Calculated properties

Y2NiAs2 (space group P63/mmc, #194) by r2SCAN -> lattice parameter along the a axis 4.079 Å, c-axis length 14.32 Å, D_calc 6.218 g cm⁻³, mean nearest-neighbor separation 2.678 Å, separation of the closest pair of atoms 2.355 Å
Ag9Cu (space group P4/m, #83), (101) surface, 10.1 Å film by PBEsol -> D(E) averaged from about 0.2 eV below to about 0.2 eV above EF 0.306 states/eV per atom
BaTiRhP2 (space group I-4m2, #119) by BEEF-vdW -> theoretical bandgap energy 0.00 eV
TiNb2Mo3 (space group Amm2, #38) by r2SCAN -> average volume per atom 16.5 Å³/atom